Within PBEsol, CaNi₂SiAs (I4mm) is found to have a density of electronic states g(E) within roughly 0.2 eV on either side of the Fermi level of 0.624 states/eV per atom, a G_VRH of 56.95 GPa, an E_Hill of 146.0 GPa, an elastic tensor component C11 of 202.8 GPa, an elastic tensor component C12 of 47.05 GPa and an elastic tensor component C13 of 79.58 GPa. The (0001) surface of Co2Ni2Cu3 (R-3m) (14.3 Å film) was studied in PBEsol, where its density of electronic states g(E) within roughly 0.2 eV on either side of the Fermi level equals 1.016 states/eV per atom, its spin polarisation near the Fermi level equals -68.61 % and its maximum local spin moment equals 1.696 μ_B.